Q: What does DFT-r2SCAN give for a free-standing (001) nanofilm (thickness 1.17 nm) of TaAs (#109) (non-symmetric slab, 8 layers of atoms, tantalum-terminated upper face decorated with ordered nitrogen adatoms at an areal density of 8.4 nm⁻²)?
A: The adsorbate height h_N measured from the film's topmost atom is 0.96 Å and the closest contact distance from adsorbed nitrogen to any tantalum atom is 1.97 Å.

Task: estimate the DFT-r2SCAN result for an O atom (bonded to 4 Zn; 2.88 Å from the defect) at interstitial H (charge +1; as a hydroxyl; nearest metals Zn at 2.4 Å, Zn at 2.4 Å, Zn at 2.6 Å, In at 2.6 Å and In at 2.9 Å) in amorphous In-Zn oxide (In:Zn = 1:3) (remark: such values missed their lab check; a learned potential made the glass).
Answer: ¹⁷O quadrupolar coupling constant C_Q 2.69 MHz and asymmetry η_Q of the quadrupole coupling tensor 0.48

Q: What does DFT-HSE06 give for the Si_Hf defect near the orthorhombic Hf0.5Zr0.5O2(100)/amorphous SiO2 interface (4.5 Å deep on the o-Hf0.5Zr0.5O2 side of interface 1, site bound to 7 O) (remark: one site in one model; a metastable level; this method missed its lab check)?
A: The vertical level for charge -2 → -1 above the VBM of orthorhombic Hf0.5Zr0.5O2 is 3.25 eV, the ionic relaxation energy in charge state -1 after a vertical transition from charge state -2 is 1.59 eV and the ΔQ between the relaxed geometries of charge states -1 and -2 is 3.7 amu^½ Å.

Q: What does optB88-vdW//rev-vdW-DF2 give for Ti(N(CH3)2)2Cp adsorbed on Si/Ti-terminated C54-TiSi2(131) (axes a < b < c) (remark: the same calculation in rev-vdW-DF2 missed its lab check)?
A: The formation energy ΔE_f with respect to solid titanium and gaseous CH4, NH3 and H2 is 4.17 eV.

Task: estimate the DFT-r2SCAN result for an In atom (bonded to 6 O; 3.77 Å from the defect) at interstitial H (charge -1; as H on metal; nearest metals In at 1.8 Å, In at 1.9 Å, In at 2.8 Å, Ga at 3.1 Å and In at 3.5 Å) in amorphous indium gallium zinc oxide with an atomic ratio of In:Ga:Zn = 5:1:6 (remark: such values missed their lab check, which had only other elements; a learned potential made the glass; usually not the lowest form at this charge; includes a lasting rearrangement of the glass).
Answer: ¹¹⁵In C_Q -189 MHz and asymmetry η_Q of the quadrupole coupling tensor 0.46

Q: What does r²SCAN on HSE06 geometries give for V(Ga)-N(P) in zinc-blende GaP (charge -2, spin 1/2, about C1 symmetry, nucleus: P with 3 Ga at 2.34 to 2.37 Å, with the most spin)?
A: The spin-up minus spin-down electron count in the atom's Voronoi cell is 0.373 electrons.

Q: What does BEEF-vdW on rev-vdW-DF2 geometries give for an ordered monolayer of the phosphonic acid C8H19O3P (R-PO(OH)2 → RPO3H* + H*, R = octyl, H* on a surface anion) on unpassivated (110) face of rutile-structured GeO2 (surface density 4.2 molecules per nm², 3 in each cell) (remark: this kind of calculation missed its lab check; sensitive to the slab's thickness; such changes were mostly too negative; not every molecule is bonded to the surface; a proton has passed between the heads, so the equation gives their average form)?
A: The surface-dipole contribution to the work function change on coating (vacuum-level step, no band bending) is -2.34 eV.

Q: What does r²SCAN + one-dimensional multiphonon theory with HSE06 coupling give for H(i)-Sn(Ga) in wurtzite GaN (#186) (total magnetization (μB): 1 for q = +1, 0 for q = 0, metastable minimum for q = 0) (remark: one charge is never the lowest (negative U); such values missed their lab check badly, and real capture can be far faster)?
A: The direct MPE hole capture cross section at 300 K (initial charge 0) is 8.7e-18 cm².

Task: estimate the HSE06 ΔSCF on r²SCAN geometries result for a metal with a share of the trapped electrons at interstitial H (charge -1; with two electrons trapped on metals) in amorphous Ga-Zn-O with Ga:Zn = 1:2 (remark: not checked against measurements; a learned potential made the glass; some sites may ionize in a larger cell; most sites include a lasting rearrangement of the glass; most sites are probably less stable than at charge +1).
Answer: 1-standard-deviation spread of the Zn 2p XPS chemical shift over the 38 sites at which that atom is zinc 0.34 eV

Q: What does r²SCAN+rVV10 give for the reaction H2O → OH* + H* (dissociative adsorption) on clean (111) surface of Pt (1.07 nm² surface cell) (remark: its electronic state is in doubt)?
A: The change in activation energy on including ZPE, with the adsorbed state as the initial state is -0.15 eV, the zero-point vibrational contribution to the energy of the activated complex, relative to the separated reactants is -0.08 eV, the zero-point energy correction to the adsorption energy before reaction is 0.08 eV and the zero-point vibrational contribution to the energy of reaction, with the separated reactants as the zero of energy and the product as the final state is -0.05 eV.

Q: What does rev-vdW-DF2 give for an ordered monolayer of the carboxylic acid C11H5F17O2 (R-COOH → RCOO* + ½ H2, R = 1H,1H,2H,2H-perfluorodecyl) on pristine (110) face of RuAl (surface density 2.66 molecules per nm², 1 in each cell) (remark: r2SCAN+rVV10's magnetism here may be an artefact)?
A: The number of gauche dihedrals in the tail chains is 1 per cell, the average number of bonds between adsorbate and surface, N_b is 2 per molecule and the mean bond length between adsorbate O and surface Ru is 2.11 Å.

Q: What does DD-PBE0 on HSE06 geometries give for Pd(Al) in wurtzite AlN (#186) (charge 0, spin 3/2, about C3v symmetry, nucleus: Al with 4 N at 1.89 to 1.91 Å, 4.98 Å from the atom with the most spin)?
A: The e²qQ/h of ²⁷Al is 2.46 MHz and the spin-up minus spin-down electron count in the atom's Voronoi cell is 0.003 electrons.

Task: estimate the RPBE on r²SCAN geometries result for Sn diffusing by the vacancy mechanism in AlV2C (#194) (Al-site substitutional–vacancy pair, vacancy also on the Al site) (remark: not checked against measurements; activation energies built on it missed their lab check).
Answer: migration energy in the (001) plane 0.77 eV and maximum saddle-point energy of the dopant-moving jumps, with the lowest dopant–vacancy pair as zero 0.57 eV

Task: estimate the DD-r²SCAN result for Ti(Mg)-Li(Mg) in B1 MgO (most stable configuration of each charge state) (remark: not checked against measurements).
Answer: V_rel (q = +1, E_F = VBM) 0.0 Å³, Ω_rel for q = +1 with E_F at the conduction-band minimum 10.3 Å³, minimum dE_f/dε over defect orientations for biaxial tensile strain in the (001) plane, q = +1, E_F at the VBM -5 meV/%, (dE_f/dε_∥)_max over orientations, (001) biaxial strain, tension positive, q = +1, E_F = E_VBM 11 meV/%, strain derivative of the defect formation energy for uniaxial stress along [110] (tensile strain positive), charge state +1, E_F at the VBM, minimum over defect orientations -2 meV/% and max ∂E_form/∂ε for [110] uniaxial stress, tension positive, maximum taken over orientations, charge state q = +1, ε_F = VBM 10 meV/%

Q: What does HSE06 (partly with r²SCAN force constants) + T-matrix and Boltzmann transport give for Mn(In) in c-In2O3 (C2-symmetric In site, charge +1, 3 unpaired electrons, free-carrier scattering excluded, 1×10²⁰ defects cm⁻³) (remark: the same calculation in r2SCAN missed its lab check on dopants that give free carriers; the defect's scattering is probably a little low; leaves out scattering by the defect's spin or reorientation)?
A: The κ_lat at 300 K with boundary scattering (L = 20 nm) is 3.53 W m-1 K-1, the κ_lat at 300 K with boundary scattering (L = 100 nm) is 5.75 W m-1 K-1 and the κ_lat at 300 K with boundary scattering (L = 1000 nm) is 9.54 W m-1 K-1.

Task: estimate the r²SCAN+rVV10 result for a bilayer of GaSe-type Ga2SSe (S-Ga-Ga-Se from the bottom) on HfS2 with its upper layer shifted 5/6 of the cell's long diagonal from AbC CbbC stacking (bottom-to-top lettering, capital letters mark anions, one common strained lattice for all layers, AbC AccA registry at 1/3) (remark: not checked against measurements).
Answer: energy relative to AbC AccA stacking 45.06 meV per unit cell, interlayer distance between facing atomic planes 3.457 Å and potential step ΔV (upper minus lower vacuum) 276.7 mV